Simulation summary

| crystal | space group | system | theory | remark | result |
|---|---|---|---|---|---|
| Nb4TiC4 | I4/m | - | r2SCAN | - | density of states within about 0.2 eV of the Fermi energy 0.449 states/eV per atom |
| Mo3Pt5 | Pmm2 | - | HSE06 | - | density of states within about 0.2 eV of the Fermi energy 0.554 states/eV per atom |
| La3Se2S | Immm | - | optB88-vdW | - | density of states within about 0.2 eV of the Fermi energy 0.622 states/eV per atom |
| Ca2V2S3O3 | Fmm2 | - | GAM | not the ground state | density of states within about 0.2 eV of the Fermi energy 0.355 states/eV per atom; spin polarization near the Fermi level 99.90 %; largest atomic spin magnetic moment 1.145 Bohr magnetons |
| ZrPtGe4 | P2/m | - | PBEsol | - | density of states within about 0.2 eV of the Fermi energy 0.527 states/eV per atom |
| CaCuAsF | P4/nmm | ε_[100] = -1%, uniaxial | MS1 | - | density of states within about 0.2 eV of the Fermi energy 0.283 states/eV per atom |
| TiWMoCo | Imm2 | uniaxially strained by +1% along [010], zero transverse strain | PBEsol | - | density of states within about 0.2 eV of the Fermi energy 1.018 states/eV per atom; average v_F 3.175 10⁵ m/s; spin polarization near the Fermi level 6.81 %; largest atomic spin magnetic moment 0.947 Bohr magnetons; energy relative to the unstrained structure 1.412 meV per atom; axial stress under uniaxial loading (tensile positive) 3.415 GPa |
| AgCu3Al3 | I4mm | in the AgCu3In3 lattice | PBEsol | - | density of states within about 0.2 eV of the Fermi energy 0.377 states/eV per atom |
| NbO | Pm-3m | - | AM05 | - | density of states within about 0.2 eV of the Fermi energy 0.379 states/eV per atom |
| Ba5Sn | P4/mmm | in the Ba5Ga lattice | HSEsol | doubtful | density of states within about 0.2 eV of the Fermi energy 1.084 states/eV per atom |
| La3Se4 | R-3m | - | optB86b-vdW | - | density of states within about 0.2 eV of the Fermi energy 0.354 states/eV per atom |
| SrPd5Ge2 | Immm | at 9 GPa | TASK | - | density of states within about 0.2 eV of the Fermi energy 0.353 states/eV per atom |
| VPt7 | Fm-3m | external pressure of 4 GPa | r2SCAN | - | density of states within about 0.2 eV of the Fermi energy 1.268 states/eV per atom; spin polarization near the Fermi level 28.82 %; largest atomic spin magnetic moment 1.943 Bohr magnetons |
| Y3CoZn2 | P4/mmm | - | AM05 | doubtful: the average over energy may be far from the value at the Fermi level itself, and can even change the other way | density of states within about 0.2 eV of the Fermi energy 0.813 states/eV per atom |
| Hf5Sb | Cmmm | external pressure of 0.5 GPa | SCAN+rVV10 | - | density of states within about 0.2 eV of the Fermi energy 0.960 states/eV per atom |
| MgY3Sn2 | P4/mmm | on the lattice of MgY3Ga2 | vdW-DF2 | - | density of states within about 0.2 eV of the Fermi energy 0.570 states/eV per atom |